{"compound": "Ca2SbI", "space_group": "R-3m", "system": "gap: own, wavelength: 589, thickness: 500", "method": "r²SCAN+rVV10 with independent particles and r²SCAN+rVV10's gap", "electronic permittivity by independent particles": 6.71}